Computed values

With r2SCAN, we obtain for Sn2OIF (Ama2) a magnetic moment of 0.00 μB/atom.